First-principles data

crystal  space group  case  functional  result
orthorhombic ZrTaCo  Fddd, No. 70  -  r2SCAN  states at Fermi level with spin-orbit coupling 0.76 per eV per atom; cohesive energy with spin-orbit coupling 6.05 eV/atom
orthorhombic Mg$_{14}$ZnCoO$_{16}$  Pmmm, No. 47  -  r2SCAN+U  quadrupole coupling size (Co) 109 MHz; highest NQR line (Co) 23.3 MHz
trigonal EuMg$_{5}$Bi$_{2}$Sb$_{2}$  P$\bar{3}$m1, No. 164  121Sb Mössbauer parameters  r2SCAN+rVV10  isomer shift against InSb (Sb) 1.52 mm/s; quadrupole coupling (Sb) -0.31 mm/s; field gradient Vzz (Sb) 0.70 ×10²¹ V/m²; field gradient's asymmetry (Sb) 0.00
monoclinic YbMnF$_{7}$  P2$_{1}$, No. 4  -  r2SCAN+U  formation energy -3.2 eV/atom
orthorhombic Fe$_{10}$OF$_{19}$  Amm2, No. 38  -  r2SCAN+U  distance to the next valence band of its spin 0.00 eV; distance to the valence top of the other spin 0.32 eV
monoclinic Rb$_{4}$Tc$_{6}$S$_{13}$  C2/c, No. 15  -  r2SCAN  bulk modulus 28 GPa
CuAg6Au12  R-3  -  r2SCAN  theoretical band gap with spin-orbit coupling 0.00 eV
Mg2SiO4  Cmc21  -  r2SCAN  electron effective mass 0.39 m_e